Calculated properties

Crystal & Space group & Method & Bulk modulus B$_0$ [GPa] & expt. \\
\hline
Tb-Pd-Zn compound Tb$_4$PdZn$_3$ & P4/mmm & r2SCAN & 72 & - \\
orthorhombic SiS$_2$ & - & r2SCAN+rVV10 & 17 & - \\
AgGaTe$_2$ (silver gallium telluride) & P-4m2 & r2SCAN+rVV10 & 49 & AgGaTe2 (chalcopyrite, I-42d): bulk modulus 35.7 GPa \\
Ti-Re-Rh compound Ti$_3$ReRh$_2$ & P4/mmm & r2SCAN & 217 & - \\
Cs$_2$SrI$_4$ (cesium strontium iodide) & I4/mmm & r2SCAN & 11 & - \\
Ga$_2$Ti$_2$O$_7$ (gallium titanium oxide) & P2$_1$/c & r2SCAN & 87 & - \\
La8Ge3SbTe4 & R-3m & r2SCAN+rVV10 & 58 & - \\
NbTeSe & P2$_1$/m & r2SCAN+rVV10 & 37 & - \\
Ga$_2$V$_3$O$_8$ (gallium vanadium oxide) & Cmce & r2SCAN+rVV10 & 176 & - \\
PbZr$_{3}$N & Cmcm, no. 63 & r2SCAN & 127 & - \\
Mg2C & Fm-3m & r2SCAN & 98 & bulk modulus 87 GPa (cubic) \\
Y2NbCo2 & Immm & r2SCAN & 92 & - \\
ScMnSi (scandium manganese silicide) & Pnma & r2SCAN & 91 & - \\
Fe-Ag compound Fe$_{13}$Ag$_3$ & P4/mmm & r2SCAN & 156 & - \\
Sc4Pd2In5 & P2/m & r2SCAN & 79 & - \\
Cu5Ge2Se7 & C2 & r2SCAN & 70 & - \\
Sr-Cd-In compound Sr$_2$CdIn$_3$ & Cm & r2SCAN+rVV10 & 42 & - \\
β-ZrNI & - & r2SCAN+rVV10 & 51 & - \\
RbCu$_3$O$_2$ (rubidium copper oxide) & P-3m1 & r2SCAN & 21 & - \\
Ta8Nb3W2 & P-1 & r2SCAN & 209 & - \\
HfZrSb (hafnium zirconium antimonide) & Pnma & r2SCAN & 121 & - \\
Sc-Pt compound Sc$_6$Pt$_5$ & I4/mmm & r2SCAN+rVV10 & 132 & - \\
Hg$_2$SiO$_4$ & Pbcn & r2SCAN+D4 & 36 & - \\
Pd$_3$CdPbS$_2$ (palladium cadmium lead sulfide) & R-3m & r2SCAN & 66 & - \\